beta-trisilicon tetranitride, Fe in an interstitial position (Fe<sub>i</sub>), charge +2, spin 2, about Ci symmetry, nucleus: N with 3 Si at 1.76 to 1.78 Å and 1 Fe at 2.38 Å, 2.38 Å from the atom with the most spin, mean of 6 alike by HSE06 hybrid DFT => PAW-sphere p spin population of the atom 0.023 electrons
W native oxide, modeled as a-WO<sub>3</sub> with 4.1 OH/nm², reaction Ru(tmm)(CO)3 → Ru(tmm)(CO)2* + CO (Ru(tmm)(CO)3 = tricarbonyl(trimethylenemethane)ruthenium) at a full inhibitor layer of (dimethylamino)trimethylsilane (bound by SiMe3(NMe2) + H* → SiC3H9* + C2H7N; 2.7 per nm²), less one molecule per cell,, supercell area 1.46 nm², p<sub>gas</sub> = 10 Pa by transition-state theory on rev-vdW-DF2//r2SCAN+rVV10 (remark: not checked against measurements; an unconfirmed saddle; one patch of a glass that a learned potential made; with estimated vibrations) => lg(r<sub>net</sub> / s⁻¹) per site, competing pathways excluded, T = 150 °C -13.5, lg(r<sub>net</sub> / s⁻¹) per site, competing pathways excluded, T = 250 °C -10.9, lg(r<sub>net</sub> / s⁻¹) per site, competing pathways excluded, T = 350 °C -9.1
monoclinic HfO2 (P21/c), F on O's site next to a vacancy of O, on the O site with 3 Hf neighbours at a mean 2.08 Å and the O site with 3 Hf neighbours at a mean 2.08 Å, net spin 0 μB at charge +3 and 1 μB at charge +2 by DD-r2SCAN (remark: the pair isn't bound at some charges; the host also self-traps holes; such values missed their lab check) => free-to-bound emission linewidth at 0 K (hole capture in charge state +2) 0.53 eV
an adlayer of atomic Cl on Si-terminated C49-TiSi2(021) (axes a < c < b), 1.36 nm² cell by rev-vdW-DF2 (remark: the surface itself rearranges) => work function for an areal density of 8.8 adsorbates per nm² 5.58 eV, mean net charge per adsorbate from Bader analysis, coverage 8.8 per nm² -0.70 e